Simulation summary

Task: estimate the harmonic transition-state theory on RPBE//rev-vdW-DF2 result for the elementary step CCHCHCHC(C)CHC* → CCHC(C)CHCHCC* + H* on O-covered Ru(0001) with 3.9 preadsorbed O atoms per nm² (surface cell area 1.02 nm²) (remark: the layer rearranges into a higher form than its reference, and a lower one may exist).
Answer: 300 °C reverse rate constant per site at unit coverages, log10(k/s⁻¹) 6.9

Q: What does harmonic transition-state theory on RPBE//rev-vdW-DF2 give for the reaction SiN(CH3)2* → N(CH3)2* + Si* on Si-terminated tetragonal MoSi2(112) (remark: no saddle, as the path falls straight to the products)?
A: The 300 °C reverse rate constant per site at unit coverages, log10(k/s⁻¹) is 5.9.

Task: estimate the harmonic transition-state theory on optB88-vdW//rev-vdW-DF2 result for the breakup of surface-bound SiBr2I2 into surface-bound SiBrI2 and Br fragments on (021)-oriented, Si-terminated C49 TiSi2 (crystal axes chosen so that a < c < b) (remark: the same calculation in rev-vdW-DF2 missed its lab check on barriers; the surface itself rearranges; an adsorbate has partly split; the path may rise further; only an estimate, as no saddle converged).
Answer: 300 °C reverse rate constant per site at unit coverages, log10(k/s⁻¹) -0.2

Task: estimate the harmonic transition-state theory on RPBE//rev-vdW-DF2 result for the elementary step Al(CH3)I* + * → AlI* + CH3* on Mo(110) (remark: no saddle, as the path falls straight to the products).
Answer: 300 °C reverse rate constant per site at unit coverages, log10(k/s⁻¹) 7.0

Q: What does harmonic transition-state theory on RPBE//rev-vdW-DF2 give for the reaction Cu(cyclo[CCH2CH2CHCHCH2CH2CH])(hfac)* → Cu(hfac)* + cyclo[CCH2CH2CHCHCH2CH2CH]* on Al-terminated θ-CuAl2(001) (hfac: hexafluoroacetylacetonate) (remark: the saddle has no imaginary mode on a rigid slab)?
A: The 300 °C reverse rate constant per site at unit coverages, log10(k/s⁻¹) is -2.3.

Task: estimate the harmonic transition-state theory on RPBE//rev-vdW-DF2 result for the reaction Co(tmeda)Cl* + Al(CH3)3Cl* → Co(tmeda)(CH3)Cl* + Al(CH3)2Cl* on Al/Co-terminated CoAl(110) (tmeda: tetramethylethylenediamine) (remark: only an estimate, as no saddle converged).
Answer: 300 °C reverse rate constant per site at unit coverages, log10(k/s⁻¹) 3.8

Q: What does harmonic transition-state theory on optB88-vdW//rev-vdW-DF2 give for the splitting of surface-bound Ni(CH2CHCH2) into surface-bound Ni(CH2CHCH) and H on the Al/Ni-terminated (110) face of NiAl already carrying 6.4 Al(CH3) adsorbates per square nanometer (surface cell area 0.94 nm²) (remark: the same calculation in rev-vdW-DF2 missed its lab check on clean surfaces' barriers; the layer rearranges into a higher form than its reference, and a lower one may exist; an adsorbed state may be short-lived)?
A: The 300 °C reverse rate constant per site at unit coverages, log10(k/s⁻¹) is 12.0.

Q: What does harmonic transition-state theory on r²SCAN+rVV10//rev-vdW-DF2 give for CH3CH2CH2CH3* ⟶ CH3CH2CH2CH2* + H* at the Al-terminated (110) facet of γ-phase TiAl (remark: the same calculation in rev-vdW-DF2 missed its lab check on barriers; a lower minimum than the products' lies just after the saddle; the slab's lower magnetic state isn't used)?
A: The 300 °C reverse rate constant per site at unit coverages, log10(k/s⁻¹) is 1.6.

Q: What does harmonic transition-state theory on rev-vdW-DF2 give for I abstraction from adsorbed SiIOC(CH3)(CHC(CH3)(O)), giving SiOC(CH3)(CHC(CH3)(O))* + I*, on Co/Si-terminated CoSi(100) (remark: this method missed its lab check on barriers)?
A: The 300 °C reverse rate constant per site at unit coverages, log10(k/s⁻¹) is 8.6.

Q: What does harmonic transition-state theory on RPBE//rev-vdW-DF2 give for SiH3OC(CH3)(CHC(CH3)(O))_ads → acac_ads + SiH3_ads on IrSi(011) (Si termination, b < a < c) (acac: acetylacetonate) (remark: the path may rise further; it probably has a faster way to split; only an estimate, as no saddle converged; further bonds break past the saddle)?
A: The 300 °C reverse rate constant per site at unit coverages, log10(k/s⁻¹) is -3.2 and the log10 of the reaction probability per incident gas molecule at 300 °C is -13.1.

Task: estimate the harmonic transition-state theory on rev-vdW-DF2 result for the reaction Hf(N(CH3)2)3(NH2)* → Hf(N(CH3)2)3* + NH2* on Hf/N-terminated HfN(100) (remark: this method missed its lab check on barriers; the program warned about an electronic state).
Answer: 300 °C reverse rate constant per site at unit coverages, log10(k/s⁻¹) 9.9

Q: What does harmonic transition-state theory on optB88-vdW//rev-vdW-DF2 give for the splitting of adsorbed cyclo[C(CH2CH3)(SiI)CHCHCHCH] into surface-bound ethylcyclopentadienyl and SiI on the nickel-terminated (100) face of δ-phase Ni2Si (lattice constants b < a < c) (remark: the same calculation in rev-vdW-DF2 missed its lab check on barriers; a bond is so stretched that an adsorbate may be little more than its pieces; only an estimate, as no saddle converged)?
A: The 300 °C reverse rate constant per site at unit coverages, log10(k/s⁻¹) is 3.0.

Q: What does harmonic transition-state theory on r²SCAN+rVV10//rev-vdW-DF2 give for AlH3Cl* + TaCl4* -> TaHCl4* + AlH2Cl* on Al-terminated Al3Ta (110) (remark: the same calculation in rev-vdW-DF2 missed its lab check on barriers; a lower path, on which other bonds change too, may exist)?
A: The 300 °C reverse rate constant per site at unit coverages, log10(k/s⁻¹) is 6.1.

Q: What does harmonic transition-state theory on rev-vdW-DF2 give for the reaction H2* → 2 H* on Rh(111) precovered with 2.0 CH2CHCH2 per nm² (1.01 nm² cell) (remark: this method missed its lab check on clean surfaces' barriers)?
A: The 300 °C reverse rate constant per site at unit coverages, log10(k/s⁻¹) is 8.2 and the decadic logarithm of the reactive sticking coefficient at 300 °C in the absence of blocking by the layer is 0.0.

Task: estimate the harmonic transition-state theory on r²SCAN+rVV10//rev-vdW-DF2 result for the reaction Ru(cyclo[C(CHCH3)CHCHCHCH])(EtCp)* → Ru(EtCp)* + cyclo[C(CHCH3)CHCHCHCH]* on Al-terminated RuAl(100) (remark: the same calculation in rev-vdW-DF2 missed its lab check on barriers).
Answer: 300 °C reverse rate constant per site at unit coverages, log10(k/s⁻¹) 1.2

Task: estimate the harmonic transition-state theory on optB88-vdW//rev-vdW-DF2 result for SiClI2* → SiClI* + I* on the Si-terminated TaSi2(10-12) surface (remark: the same calculation in rev-vdW-DF2 missed its lab check on barriers; the surface itself rearranges).
Answer: 300 °C reverse rate constant per site at unit coverages, log10(k/s⁻¹) 8.9

Q: What does harmonic transition-state theory on r²SCAN+rVV10//rev-vdW-DF2 give for Pt(CH3)(CO) dissociation into Pt(CH3) and CO on the Si-terminated (011) surface of PtSi (lattice axes b < a < c) (remark: the same calculation in rev-vdW-DF2 missed its lab check on barriers)?
A: The 300 °C reverse rate constant per site at unit coverages, log10(k/s⁻¹) is 8.6.

Q: What does harmonic transition-state theory on rev-vdW-DF2 give for the reaction SiH3OC(CH3)(CHC(CH3)(O))* → SiH2OC(CH3)(CHC(CH3)(O))* + H* on Ir(211) (remark: this method missed its lab check on barriers; a pose with a barely broken bond is lower; it probably has a faster way to split; the saddle is mainly another motion than the bond's breaking)?
A: The 300 °C reverse rate constant per site at unit coverages, log10(k/s⁻¹) is -4.3.

Q: What does harmonic transition-state theory on r²SCAN+rVV10//rev-vdW-DF2 give for the dissociation of Al(Me-amd)I* into Al(Me-amd)* and I* on Al/Rh-terminated RhAl(110) (Me-amd: N,N'-dimethylacetamidinate) (remark: the same calculation in rev-vdW-DF2 missed its lab check on barriers)?
A: The 300 °C reverse rate constant per site at unit coverages, log10(k/s⁻¹) is 8.5.

Q: What does harmonic transition-state theory on optB88-vdW//rev-vdW-DF2 give for TiCl_ads + H_ads -> Ti_ads + HCl_ads on Al3Ti(110) (Al-terminated) (remark: the same calculation in rev-vdW-DF2 missed its lab check on barriers)?
A: The 300 °C reverse rate constant per site at unit coverages, log10(k/s⁻¹) is 11.9.

Task: estimate the harmonic transition-state theory on rev-vdW-DF2 result for CH3CC(ad) → CH2CC(ad) + H(ad) on β-Mo2N(001) (Mo/N-terminated) (remark: this method missed its lab check on barriers; the program warned about an electronic state).
Answer: 300 °C reverse rate constant per site at unit coverages, log10(k/s⁻¹) 5.5

Task: estimate the harmonic transition-state theory on RPBE//rev-vdW-DF2 result for the reaction Al(hfac)(CH3)2* → Al(hfac)(CH3)* + CH3* on Cu(111) (hfac: hexafluoroacetylacetonate).
Answer: 300 °C reverse rate constant per site at unit coverages, log10(k/s⁻¹) -0.3 and log10 of the reaction probability per incident gas molecule at 300 °C -26.9

Task: estimate the harmonic transition-state theory on r²SCAN+rVV10//rev-vdW-DF2 result for SiH3SiH2SiH2(a) → SiH2SiH2(a) + SiH3(a) at the Si-terminated Mo3Si(110) surface (remark: the same calculation in rev-vdW-DF2 missed its lab check on barriers).
Answer: 300 °C reverse rate constant per site at unit coverages, log10(k/s⁻¹) 0.0

Q: What does harmonic transition-state theory on rev-vdW-DF2 give for the elementary step AlCl2* + * → AlCl* + Cl* on W(110) (remark: this method missed its lab check on barriers)?
A: The 300 °C reverse rate constant per site at unit coverages, log10(k/s⁻¹) is 7.1.

Task: estimate the harmonic transition-state theory on optB88-vdW//rev-vdW-DF2 result for the reaction chain-C6* → CCCC* + C2* on Al/Sc-terminated Al3Sc(111) (chain-C6: a chain of bare carbon atoms) (remark: the same calculation in rev-vdW-DF2 missed its lab check on barriers; the surface itself rearranges).
Answer: 300 °C reverse rate constant per site at unit coverages, log10(k/s⁻¹) 1.6

Task: estimate the harmonic transition-state theory on optB88-vdW//rev-vdW-DF2 result for dissociation of adsorbed AlH3(N(CH3)3) into adsorbed AlH3 and adsorbed N(CH3)3 on Al/Ir-terminated IrAl(110) (remark: the same calculation in rev-vdW-DF2 missed its lab check on barriers; a bond is so stretched that an adsorbate may be little more than its pieces; it probably has a faster way to split).
Answer: 300 °C reverse rate constant per site at unit coverages, log10(k/s⁻¹) 7.9